Simulation summary

The etch step (*O)3Si(OH) + HF(g) + NH3(g) → (*O)2SiF(OH) + *OH + NH3(g) (HF breaking the Si-O back bond, with NH3 as the proton's relay) on α-quartz SiO2(10-10) with 7.6 vicinal silanols per nm² (cell area 1.31 nm²) was studied in rev-vdW-DF2//r²SCAN+rVV10 (remark: not checked against measurements; a better way to the gas may need less), where its desorption energy of the gaseous product equals 0.51 eV.